Simulation summary

NiCp2 adsorbed on Ni/Si-terminated NiSi(111) precovered with 1.9 (Cp) per nm², A = 1.54 nm² | rev-vdW-DF2 | minimum bond length from adsorbed-species carbon to surface silicon 1.97 Å | longest intra-adsorbate Ni-C bond length 2.14 Å | r_max(C–C), adsorbate-internal bonds 1.55 Å
CH3CHCHC(ads) on CoSi2(111) with Si termination | rev-vdW-DF2 | minimum bond length from adsorbed-species carbon to surface silicon 1.82 Å | minimum bond length from adsorbed-species carbon to surface cobalt 1.95 Å | r_max(C–C), adsorbate-internal bonds 1.52 Å | longest intra-adsorbate C-H bond length 1.11 Å